Relaxed structures from a DFT study of interstitial H near the interface of SiO2 on Si(001) (model 2)

They can include metastable forms and reference structures, such as a clean host or a free molecule. Learned potentials proposed many of the starting structures, and made any amorphous part.

A periodic cell (H7O84Si167, charge -1), relaxed in r2SCAN:
258
Lattice="12.1738 0 0 0 12.1738 0 0.0833 -0.0539 29.9199" pbc="T T T"
H 12.11 8.192 0.068
Si 9.061 6.964 0.22
Si 7.025 10.759 0.548
Si 4.088 5.252 0.676
O 7.841 7.946 0.668
Si 0.925 0.422 0.824
O 8.592 5.588 0.932
H 3.515 1.244 1.115
Si 10.045 3.022 1.098
O 3.822 6.8 1.063
Si 11.152 7.77 1.105
O 2.031 11.433 1.149
Si 4.901 1.77 1.227
Si 0.008 4.112 1.236
Si 10.901 11.657 1.269
Si 7.301 8.854 1.948
O 2.964 9.11 1.891
Si 6.133 0.063 2.22
Si 8.718 4.606 2.24
Si 1.117 2.347 2.308
Si 4.721 3.768 2.38
Si 3.516 7.659 2.421
Si 9.902 1.163 2.485
Si 12.037 6.083 2.478
Si 10.976 9.67 2.477
Si 2.496 10.575 2.464
Si 6.722 4.29 3.544
Si 5.566 8.012 3.509
Si 7.911 0.678 3.643
Si 9.012 9.205 3.631
Si 4.334 11.509 3.622
Si 2.939 3.02 3.689
Si 1.775 6.692 3.72
Si 10.251 5.476 3.832
Si 0.618 10.24 3.839
Si 11.625 1.829 3.881
Si 6.108 6.143 4.907
Si 3.658 1.178 4.983
Si 7.29 2.494 4.999
Si 4.916 9.727 5.021
Si 8.467 11.011 5.027
Si 2.371 4.852 5.062
Si 9.615 7.368 5.056
Si 0.022 12.124 5.137
Si 10.949 3.672 5.167
Si 1.198 8.447 5.18
Si 4.268 5.496 6.32
Si 1.867 0.586 6.421
Si 5.466 1.847 6.358
Si 9.09 3.054 6.438
Si 7.832 6.725 6.418
Si 11.475 7.909 6.445
Si 3.079 9.112 6.411
Si 6.677 10.378 6.412
Si 10.307 11.562 6.415
Si 0.593 4.289 6.496
Si 6.07 0.029 7.75
Si 4.858 3.674 7.726
Si 9.714 1.216 7.778
Si 1.224 2.417 7.782
Si 8.475 4.893 7.777
Si 12.116 6.109 7.827
Si 3.655 7.291 7.754
Si 7.253 8.555 7.782
Si 10.906 9.752 7.792
Si 2.45 10.943 7.774
Si 7.893 0.607 9.126
Si 11.56 1.803 9.138
Si 3.04 3.058 9.126
Si 6.66 4.268 9.136
Si 1.805 6.742 9.129
Si 5.437 7.938 9.142
Si 9.079 9.149 9.143
Si 0.589 10.366 9.119
Si 4.252 11.598 9.12
Si 10.293 5.485 9.167
Si 12.171 -0.015 10.534
Si 3.628 1.22 10.506
Si 7.257 2.411 10.483
Si 10.919 3.627 10.48
Si 2.415 4.899 10.459
Si 6.073 6.119 10.486
Si 9.694 7.341 10.501
Si 1.186 8.57 10.505
Si 4.824 9.785 10.485
Si 8.51 10.979 10.515
Si 9.086 2.99 11.824
Si 0.579 4.293 11.799
Si 4.24 5.512 11.821
Si 6.646 10.406 11.823
Si 1.828 0.591 11.913
Si 5.44 1.814 11.877
Si 7.886 6.732 11.863
Si 11.513 7.969 11.856
Si 2.998 9.221 11.864
Si 10.351 11.536 11.912
Si 8.504 4.841 13.128
Si 12.082 6.11 13.137
Si 3.614 7.365 13.129
Si 9.705 1.19 13.239
Si 1.219 2.487 13.161
Si 4.846 3.679 13.181
Si 7.283 8.629 13.172
Si 6.003 -0.021 13.273
Si 10.952 9.734 13.355
Si 2.4 10.954 13.386
Si 1.751 6.805 14.412
Si 11.576 1.893 14.503
Si 3.034 3.099 14.538
Si 6.698 4.267 14.501
Si 10.27 5.501 14.535
Si 5.442 7.997 14.46
Si 7.848 0.555 14.596
Si 9.035 9.219 14.653
Si 0.582 10.343 14.829
Si 4.255 11.522 14.781
Si 2.421 5.031 15.741
Si 6.183 6.197 15.732
H 11.64 6.383 15.685
Si 9.139 7.155 15.782
Si 7.387 2.469 15.854
Si 10.986 3.698 15.889
Si 12.156 0.195 16.004
Si 3.65 1.326 15.972
Si 1.215 8.376 16.101
Si 4.914 9.586 16.139
Si 8.484 11.023 16.137
O 7.651 6.698 16.367
Si 4.155 6.061 17.009
Si 0.521 4.755 17.139
O 10.112 7.355 17.065
Si 10.112 0.273 17.22
Si 5.565 1.998 17.204
Si 9.352 2.593 17.188
Si 11.757 6.986 17.197
Si 1.764 1.031 17.347
Si 3.27 8.285 17.323
Si 6.82 9.962 17.555
O 5.342 3.355 18.075
O 6.013 0.855 18.27
H 2.131 12.114 18.285
Si 1.46 3.142 18.523
O 9.11 3.295 18.676
Si 4.309 4.45 18.674
O 10.597 9.918 18.744
O 11.702 7.454 18.822
O 3.064 8.555 18.944
O 2.929 3.672 19.031
Si 6.002 11.595 19.007
Si 10.653 11.461 19.25
Si 7.481 8.415 19.384
Si 10.597 8.454 19.45
O 6.476 7.116 19.503
O 9.044 7.959 19.523
O 4.503 11.355 19.592
O 0.608 2.922 19.887
O 12.135 11.793 19.855
O 4.962 4.991 20.054
Si 8.968 3.067 20.27
O 6.965 11.641 20.311
Si 3.059 8.335 20.548
O 9.603 11.729 20.469
O 8.072 1.763 20.555
Si 5.535 6.389 20.62
H 7.18 9.216 20.59
O 2.378 0.051 20.855
O 10.402 2.766 20.934
O 11.194 8.742 20.94
Si 8.215 0.212 20.989
O 8.302 4.343 21.018
O 4.27 7.339 20.991
Si 3.694 11.284 20.985
O 1.619 7.822 21.075
Si 0.799 12.122 21.203
Si 11.973 2.731 21.251
O 3.295 9.754 21.275
Si 0.145 7.909 21.743
O 11.746 6.397 21.834
O 0.24 1.307 21.874
O 6.427 5.968 21.918
O 4.615 11.759 22.224
Si 7.39 4.721 22.309
O 0.673 10.955 22.29
H 8.154 0.07 22.446
O 0.103 3.856 22.351
O 6.57 3.386 22.749
Si 12.024 5.308 22.976
O 0.184 8.614 23.22
O 8.275 5.149 23.605
Si 0.075 10.194 23.562
O 1.179 5.789 23.742
Si 4.622 0.011 23.774
O 4.967 1.58 23.821
O 10.73 10.724 23.792
Si 6.138 2.633 24.113
O 10.836 5.335 24.06
O 3.163 11.897 24.415
Si 9.462 4.769 24.641
O 5.731 11.396 24.633
O 7.381 1.845 24.81
O 9.625 3.157 24.763
O 8.227 10.634 24.786
O 0.968 10.513 24.887
O 3.264 5.174 25.023
O 5.613 6.36 24.96
O 6.338 8.88 24.966
Si 9.752 11.08 25.028
O 5.553 3.747 25.121
O 9.702 0.521 25.248
Si 1.683 5.391 25.204
Si 8.875 1.902 25.446
Si 6.746 10.392 25.358
Si 4.773 5.09 25.51
Si 2.398 10.979 25.494
O 0.992 3.972 25.624
Si 6.057 7.602 25.892
O 3.315 9.703 25.89
O 9.208 5.435 26.1
O 1.33 6.607 26.223
O 10.324 10.163 26.23
O 2.915 2.452 26.624
O 7.387 7.236 26.733
O 0.456 1.551 26.822
Si 1.375 2.91 26.792
O 4.868 7.914 26.944
O 2.169 11.76 26.891
O 8.768 2.222 27.026
O 6.685 10.544 26.991
O 4.751 5.173 27.127
H 3.627 2.691 27.228
Si 8.288 6.02 27.293
Si 3.74 9.002 27.295
O 12.035 8.496 27.503
Si 1.112 7.429 27.604
Si 11.143 9.868 27.578
Si 0.915 0.228 27.676
O 7.318 4.816 27.802
O 12.023 11.202 27.858
O 2.44 8.302 27.952
O 5.433 2.93 28.1
O 1.099 3.697 28.163
Si 5.777 4.521 28.176
O 5.506 0.304 28.267
O 4.425 10.065 28.322
Si 5.84 10.877 28.363
O 9.289 0.154 28.502
Si 8.876 1.721 28.542
O 9.162 6.604 28.532
O 0.924 6.286 28.754
O 10.015 9.788 28.767
Si 5.862 1.68 29.054
O 1.273 0.748 29.172
O 7.457 1.819 29.306
Si 1.298 4.789 29.315
O 9.872 2.658 29.404
O 5.481 5.145 29.628
Si 9.396 11.095 29.59
O 2.877 4.707 29.746

A periodic cell (H7O84Si167, net moment 1 μB), relaxed in r2SCAN:
258
Lattice="12.1738 0 0 0 12.1738 0 0.0833 -0.0539 29.9199" pbc="T T T"
H 12.121 8.194 0.07
Si 9.067 6.964 0.22
Si 7.031 10.76 0.547
Si 4.097 5.255 0.678
O 7.848 7.948 0.668
Si 0.931 0.423 0.826
O 8.598 5.591 0.939
H 3.52 1.243 1.123
Si 10.053 3.023 1.099
O 3.841 6.804 1.068
Si 11.16 7.77 1.102
Si 4.905 1.769 1.227
Si 0.015 4.11 1.232
O 2.039 11.435 1.15
Si 10.908 11.658 1.269
Si 7.309 8.855 1.945
O 2.971 9.11 1.894
Si 6.141 0.064 2.218
Si 8.725 4.605 2.24
Si 1.125 2.348 2.308
Si 4.729 3.768 2.379
Si 3.526 7.661 2.423
Si 9.911 1.163 2.486
Si 12.045 6.081 2.474
Si 10.984 9.669 2.475
Si 2.503 10.576 2.462
Si 6.729 4.288 3.542
Si 5.576 8.015 3.511
Si 7.92 0.677 3.639
Si 9.019 9.203 3.627
Si 4.344 11.51 3.619
Si 2.947 3.019 3.688
Si 1.783 6.69 3.716
Si 10.261 5.474 3.83
Si 0.624 10.239 3.836
Si 11.633 1.828 3.88
Si 6.116 6.142 4.903
Si 3.666 1.177 4.981
Si 7.3 2.492 4.994
Si 4.925 9.73 5.022
Si 8.475 11.01 5.021
Si 2.379 4.851 5.06
Si 9.623 7.366 5.052
Si 0.03 12.123 5.134
Si 10.959 3.67 5.165
Si 1.206 8.445 5.176
Si 4.278 5.494 6.316
Si 1.877 0.582 6.418
Si 5.479 1.843 6.351
Si 9.098 3.051 6.433
Si 7.84 6.723 6.413
Si 11.483 7.907 6.44
Si 3.087 9.112 6.407
Si 6.688 10.381 6.413
Si 10.314 11.559 6.407
Si 0.602 4.286 6.493
Si 4.872 3.669 7.716
Si 3.664 7.29 7.748
Si 6.082 0.034 7.752
Si 9.721 1.21 7.771
Si 1.233 2.412 7.777
Si 8.484 4.891 7.77
Si 12.125 6.107 7.82
Si 7.261 8.554 7.775
Si 10.914 9.75 7.785
Si 2.46 10.94 7.772
Si 7.907 0.613 9.132
Si 11.566 1.79 9.127
Si 3.059 3.045 9.111
Si 6.672 4.266 9.131
Si 1.815 6.737 9.119
Si 5.445 7.94 9.137
Si 9.085 9.151 9.134
Si 0.595 10.361 9.112
Si 4.265 11.595 9.117
Si 10.301 5.483 9.159
Si 2.442 4.888 10.433
Si 3.64 1.213 10.503
Si 7.27 2.422 10.493
Si 10.927 3.616 10.461
Si 6.078 6.116 10.475
Si 9.701 7.342 10.488
Si 1.196 8.563 10.496
Si 4.835 9.783 10.485
Si 8.51 10.975 10.513
Si 12.175 12.15 10.53
Si 9.114 2.998 11.839
Si 0.61 4.25 11.752
Si 4.251 5.507 11.813
Si 7.885 6.757 11.849
Si 11.515 7.968 11.845
Si 6.651 10.409 11.833
Si 1.837 0.575 11.904
Si 5.452 1.809 11.877
Si 3.002 9.22 11.855
Si 10.348 11.529 11.905
Si 1.235 2.468 13.149
Si 8.485 4.874 13.113
Si 12.135 6.076 13.054
Si 3.629 7.365 13.113
Si 9.704 1.177 13.243
Si 4.864 3.679 13.172
Si 7.283 8.63 13.188
Si 6.003 -0.023 13.284
Si 10.951 9.726 13.352
Si 2.401 10.942 13.384
Si 1.765 6.779 14.375
Si 11.591 1.861 14.487
Si 3.05 3.082 14.525
Si 6.71 4.266 14.516
Si 10.344 5.493 14.529
Si 5.436 7.995 14.467
Si 7.848 0.547 14.609
Si 9.046 9.206 14.666
Si 0.57 10.34 14.822
Si 4.244 11.514 14.785
H 11.424 6.4 15.391
Si 2.433 5.015 15.715
Si 6.162 6.189 15.739
Si 9.117 7.128 15.799
Si 7.383 2.464 15.873
Si 10.971 3.655 15.863
Si 12.149 0.183 16.015
Si 3.643 1.318 15.975
Si 1.162 8.338 16.057
Si 4.879 9.573 16.145
Si 8.47 11.007 16.158
O 7.638 6.683 16.38
Si 4.139 6.042 17.017
Si 0.494 4.754 17.065
O 10.106 7.229 17.085
Si 10.105 0.263 17.233
Si 5.55 1.988 17.215
Si 9.347 2.585 17.205
Si 1.744 1.07 17.342
Si 11.742 6.997 17.292
Si 3.224 8.25 17.327
Si 6.793 9.942 17.569
O 5.288 3.326 18.102
H 2.109 0.03 18.335
O 6.024 0.838 18.257
Si 1.414 3.182 18.525
O 9.147 3.309 18.685
Si 4.279 4.443 18.695
O 10.588 9.926 18.773
O 11.696 7.486 18.873
O 3.014 8.53 18.939
Si 5.996 11.588 19.015
O 2.871 3.713 19.05
Si 10.65 11.475 19.274
Si 7.466 8.406 19.404
O 6.469 7.103 19.512
O 9.039 7.964 19.535
Si 10.581 8.484 19.515
O 4.494 11.363 19.591
O 0.512 2.954 19.848
O 12.135 11.798 19.867
O 4.941 4.989 20.062
Si 8.953 3.074 20.278
O 6.966 11.63 20.31
O 8.043 1.769 20.51
O 9.597 11.751 20.484
Si 5.52 6.383 20.634
Si 3.037 8.332 20.553
H 7.167 9.209 20.608
O 2.379 0.059 20.856
Si 8.199 0.232 20.989
O 10.363 2.754 20.986
O 8.279 4.354 21.005
O 4.253 7.339 20.981
O 11.182 8.767 20.991
Si 3.691 11.287 20.99
O 1.6 7.828 21.088
Si 0.804 12.134 21.215
Si 11.944 2.746 21.254
O 3.283 9.756 21.258
Si 0.14 7.925 21.788
O 0.255 1.333 21.861
O 6.408 5.964 21.928
O 11.725 6.42 21.858
O 4.615 11.747 22.227
O 0.105 3.881 22.329
Si 7.385 4.724 22.317
O 0.675 10.973 22.306
H 8.133 0.116 22.447
O 6.582 3.381 22.755
Si 12.021 5.319 22.987
O 0.198 8.636 23.255
O 8.285 5.162 23.595
Si 0.079 10.219 23.587
O 1.181 5.799 23.74
Si 4.625 0.008 23.779
O 4.971 1.577 23.808
O 10.731 10.741 23.798
Si 6.137 2.63 24.119
O 10.84 5.327 24.073
O 3.166 11.901 24.419
Si 9.458 4.77 24.645
O 5.735 11.395 24.634
O 7.374 1.84 24.821
O 9.611 3.158 24.759
O 8.229 10.636 24.785
O 0.968 10.544 24.909
O 3.268 5.191 25.018
O 5.626 6.355 24.964
O 6.343 8.878 24.966
Si 9.751 11.086 25.037
O 5.547 3.745 25.119
Si 1.687 5.4 25.204
O 9.699 0.526 25.258
Si 6.75 10.39 25.36
Si 8.869 1.904 25.455
Si 4.774 5.092 25.512
Si 2.406 10.992 25.511
O 0.996 3.979 25.617
Si 6.061 7.602 25.894
O 3.314 9.709 25.897
O 9.203 5.439 26.1
O 1.33 6.614 26.222
O 10.328 10.166 26.234
O 2.928 2.468 26.593
O 7.388 7.242 26.743
O 0.466 1.557 26.821
Si 1.387 2.915 26.782
O 4.866 7.911 26.939
O 2.186 11.775 26.907
O 8.768 2.23 27.033
O 6.689 10.543 26.992
O 4.749 5.171 27.129
H 3.634 2.667 27.217
Si 8.287 6.022 27.297
Si 3.742 9.001 27.299
O 12.04 8.5 27.505
Si 1.115 7.432 27.605
Si 11.15 9.873 27.581
Si 0.921 0.237 27.68
O 7.318 4.816 27.802
O 12.031 11.208 27.857
O 2.444 8.301 27.957
O 5.436 2.927 28.099
O 1.124 3.698 28.157
Si 5.778 4.518 28.175
O 5.511 0.301 28.27
O 4.431 10.059 28.327
Si 5.844 10.875 28.364
O 9.293 0.157 28.503
Si 8.878 1.724 28.546
O 9.166 6.6 28.534
O 0.925 6.286 28.753
O 10.024 9.792 28.771
Si 5.866 1.678 29.053
O 1.273 0.758 29.178
O 7.46 1.818 29.314
Si 1.306 4.791 29.311
O 9.876 2.659 29.408
O 5.487 5.14 29.629
Si 9.403 11.097 29.589
O 2.88 4.714 29.757

A periodic cell (H7O84Si167, charge +1), relaxed in HSE06:
258
Lattice="12.1738 0 0 0 12.1738 0 0.0833 -0.0539 29.9199" pbc="T T T"
H 12.088 8.166 0.076
Si 9.037 6.954 0.239
Si 7.031 10.756 0.553
Si 4.089 5.254 0.683
O 7.822 7.936 0.69
Si 0.92 0.42 0.844
O 8.578 5.584 0.963
Si 10.04 3.021 1.115
O 3.855 6.8 1.085
Si 11.131 7.759 1.115
H 3.512 1.233 1.165
Si 4.899 1.76 1.242
Si 12.172 4.109 1.241
O 2.03 11.439 1.169
Si 10.902 11.652 1.29
O 2.964 9.105 1.905
Si 7.295 8.855 1.957
Si 6.14 0.056 2.224
Si 1.111 2.348 2.312
Si 8.716 4.598 2.258
Si 4.725 3.763 2.381
Si 3.52 7.658 2.428
Si 9.903 1.159 2.5
Si 12.025 6.076 2.485
Si 10.973 9.659 2.485
Si 2.497 10.57 2.468
Si 5.567 8.013 3.517
Si 7.911 0.671 3.648
Si 6.718 4.278 3.551
Si 9.009 9.199 3.633
Si 4.341 11.502 3.618
Si 2.939 3.013 3.683
Si 1.771 6.685 3.713
Si 10.25 5.468 3.841
Si 0.616 10.229 3.837
Si 11.627 1.826 3.885
Si 6.107 6.136 4.902
Si 3.658 1.169 4.971
Si 7.286 2.484 5
Si 4.914 9.721 5.021
Si 8.467 11.004 5.024
Si 2.368 4.844 5.051
Si 9.611 7.362 5.053
Si 0.023 12.115 5.128
Si 10.949 3.664 5.168
Si 1.196 8.435 5.173
Si 5.461 1.835 6.348
Si 4.265 5.486 6.305
Si 1.87 0.573 6.407
Si 9.087 3.042 6.43
Si 7.83 6.714 6.409
Si 11.473 7.898 6.433
Si 3.076 9.102 6.399
Si 6.677 10.366 6.403
Si 10.311 11.55 6.401
Si 0.596 4.28 6.486
Si 6.064 0.015 7.73
Si 4.852 3.663 7.709
Si 3.65 7.279 7.734
Si 9.716 1.201 7.758
Si 1.227 2.404 7.761
Si 8.471 4.881 7.763
Si 12.114 6.099 7.811
Si 7.251 8.543 7.768
Si 10.906 9.74 7.774
Si 2.448 10.928 7.758
Si 7.894 0.581 9.091
Si 11.565 1.787 9.109
Si 3.039 3.042 9.107
Si 6.655 4.252 9.114
Si 10.292 5.469 9.145
Si 1.804 6.728 9.107
Si 5.429 7.928 9.117
Si 9.08 9.135 9.12
Si 0.588 10.348 9.098
Si 4.251 11.581 9.099
Si 7.252 2.379 10.435
Si 10.92 3.607 10.448
Si 2.411 4.886 10.434
Si 3.63 1.202 10.48
Si 6.057 6.107 10.452
Si 9.694 7.326 10.473
Si 1.188 8.551 10.482
Si 4.827 9.771 10.463
Si 8.505 10.961 10.487
Si 12.171 12.143 10.502
Si 5.453 1.78 11.838
Si 9.085 2.94 11.767
Si 0.578 4.267 11.77
Si 4.234 5.493 11.796
Si 7.869 6.735 11.815
Si 11.512 7.957 11.829
Si 2.999 9.209 11.836
Si 6.648 10.39 11.801
Si 1.828 0.569 11.876
Si 10.348 11.523 11.87
Si 8.432 4.794 13.011
Si 1.221 2.461 13.12
Si 4.867 3.649 13.125
Si 12.071 6.084 13.102
Si 3.627 7.358 13.101
Si 9.693 1.158 13.21
Si 7.282 8.614 13.153
Si 10.942 9.725 13.309
Si 6.009 12.13 13.251
Si 2.412 10.944 13.352
Si 10.191 5.408 14.365
Si 1.752 6.752 14.357
Si 11.581 1.85 14.452
Si 3.068 3.026 14.466
Si 6.697 4.237 14.47
Si 5.452 7.977 14.454
Si 7.85 0.526 14.581
Si 9.047 9.211 14.628
Si 0.562 10.369 14.767
Si 4.258 11.498 14.755
Si 2.563 5.003 15.626
Si 9.194 7.095 15.643
Si 6.243 6.179 15.699
Si 7.387 2.449 15.828
Si 10.899 3.668 15.784
Si 12.145 0.188 16.002
Si 3.668 1.295 15.951
Si 1.296 8.398 15.989
Si 4.915 9.572 16.119
Si 8.477 11.002 16.136
O 7.742 6.652 16.302
Si 0.672 4.406 16.854
O 10.298 7.185 16.859
Si 4.216 6.029 16.993
Si 10.103 0.275 17.216
Si 5.573 1.98 17.188
Si 9.328 2.588 17.188
Si 1.798 0.942 17.334
Si 11.817 7.355 17.313
Si 3.304 8.237 17.318
H 0.236 5.808 17.549
Si 6.803 9.953 17.554
O 5.327 3.324 18.068
O 6.037 0.833 18.228
H 2.159 12.011 18.253
Si 1.502 3.025 18.533
O 9.119 3.318 18.657
Si 4.316 4.424 18.674
O 11.675 7.682 18.873
O 3.014 8.484 18.916
O 10.487 10.011 18.86
O 2.917 3.667 19.011
Si 6.016 11.599 19.009
Si 10.634 11.57 19.302
Si 7.442 8.419 19.382
O 6.429 7.138 19.512
O 9.021 7.953 19.47
Si 10.508 8.578 19.594
O 4.523 11.382 19.6
O 0.525 3.006 19.806
O 12.143 11.845 19.847
O 4.946 4.993 20.039
Si 8.947 3.111 20.26
O 7.017 11.649 20.276
O 8.016 1.83 20.522
Si 3.019 8.325 20.538
O 9.626 11.89 20.526
Si 5.502 6.387 20.635
H 7.2 9.233 20.589
O 2.387 0.056 20.832
O 10.378 2.777 20.915
Si 8.189 0.298 21.005
O 8.301 4.395 20.998
O 4.213 7.314 20.979
Si 3.701 11.288 20.986
O 1.556 7.875 21.05
O 11.116 8.781 21.061
Si 0.814 -0.009 21.203
Si 11.95 2.785 21.217
O 3.289 9.753 21.211
O 0.289 1.384 21.818
Si 0.128 7.959 21.819
O 6.407 5.972 21.911
O 11.723 6.457 21.878
O 4.604 11.723 22.237
O 0.09 3.925 22.283
Si 7.395 4.743 22.313
O 0.65 11.018 22.294
H 8.087 0.163 22.456
O 6.6 3.398 22.741
Si 12.011 5.338 22.995
O 0.228 8.686 23.263
O 8.289 5.181 23.588
Si 0.085 10.268 23.596
O 1.17 5.802 23.748
Si 4.644 0.01 23.783
O 5.002 1.574 23.76
O 10.734 10.763 23.811
Si 6.139 2.646 24.102
O 10.829 5.329 24.071
O 3.195 11.93 24.445
O 5.757 11.397 24.624
Si 9.447 4.788 24.657
O 7.37 1.874 24.826
O 9.598 3.18 24.78
O 8.237 10.63 24.802
O 0.985 10.603 24.896
O 3.25 5.217 25.024
O 5.614 6.361 24.959
O 6.346 8.88 24.973
O 5.511 3.755 25.076
Si 9.751 11.101 25.051
O 9.681 0.541 25.249
Si 1.671 5.41 25.219
Si 6.754 10.388 25.37
Si 8.86 1.92 25.467
Si 4.758 5.101 25.503
Si 2.416 11.03 25.528
O 0.984 3.99 25.628
Si 6.047 7.603 25.895
O 3.3 9.735 25.916
O 9.185 5.464 26.102
O 1.301 6.622 26.228
O 10.34 10.192 26.244
O 2.913 2.492 26.584
O 0.455 1.572 26.848
Si 1.376 2.928 26.794
O 7.362 7.239 26.756
O 4.841 7.913 26.921
O 2.182 11.809 26.918
O 8.764 2.221 27.046
O 6.677 10.549 26.996
O 4.75 5.159 27.117
H 3.613 2.639 27.225
Si 8.264 6.024 27.308
Si 3.731 9.005 27.303
O 12.034 8.512 27.517
Si 1.101 7.439 27.612
Si 11.151 9.886 27.594
Si 0.914 0.252 27.7
O 7.303 4.809 27.799
O 12.038 11.214 27.87
O 2.434 8.302 27.954
O 5.42 2.917 28.108
O 1.126 3.713 28.167
Si 5.765 4.507 28.171
O 5.49 0.291 28.288
O 4.435 10.043 28.339
Si 5.837 10.87 28.373
O 9.292 0.164 28.531
Si 8.865 1.724 28.562
O 9.133 6.594 28.554
O 0.915 6.295 28.76
O 10.024 9.805 28.779
Si 5.85 1.669 29.061
O 1.259 0.761 29.2
O 7.442 1.805 29.314
Si 1.291 4.802 29.322
O 9.848 2.664 29.43
O 5.463 5.128 29.621
Si 9.401 11.1 29.606
O 2.853 4.728 29.794
